DFT results

When Mn₂NiIr (Pmmm, No. 47) is calculated with r2SCAN meta-GGA, the density ρ is 11.67 g/cm³, the formation energy ΔEcp relative to the most competing phases is 24 meV/atom, the cohesion energy is 4.92 eV/atom and the DOS(EF) is 0.80 per eV per atom. We ran GGA-PBE on Er4Pt7Al6 (Im-3m) and found that its density ρ is 11.98 g/cm³, its formation energy ΔEcp relative to the most competing phases is 5 meV/atom and its DOS(EF) is 0.43 per eV per atom. When AsP (Cmc2₁, No. 36) is calculated with r2SCAN+rVV10, the density ρ is 4.07 g/cm³, the formation energy ΔEcp relative to the most competing phases is 43 meV/atom and the cohesion energy is 3.26 eV/atom. When CaZn2F6 (P63/mcm) is calculated with r2SCAN meta-GGA, the density ρ is 4.01 g/cm³, the formation energy ΔEcp relative to the most competing phases is 32 meV/atom and the cohesion energy is 4.25 eV/atom. We ran r2SCAN+rVV10 on CoAuSe2Br4 (C2/c) and found that its density ρ is 5.87 g/cm³, its formation energy ΔEcp relative to the most competing phases is 57 meV/atom and its cohesion energy is 2.79 eV/atom. When K₂CaY₂Se₅ (P2/m, No. 10) is calculated with r2SCAN+rVV10, the density ρ is 4.09 g/cm³ and the cohesion energy is 4.72 eV/atom. When Th₂NF₅ (I4₁/amd, No. 141) is calculated with r2SCAN+rVV10, the density ρ is 8.35 g/cm³ and the cohesion energy is 6.65 eV/atom. When (PCl₃)(BrCl) (Cm, No. 8) is calculated with r2SCAN+D4, the density ρ is 2.34 g/cm³.